Calculated properties

YWAs3 (P21/m), biaxially strained by -1.5% in the (001) plane
functional: MVS
theoretical minimum vertical band gap: 0.241 eV

Ag3AuZn (C2/c)
functional: optPBE-vdW
density of electronic states g(E) within roughly 0.2 eV on either side of the Fermi level: 0.294 states/eV per atom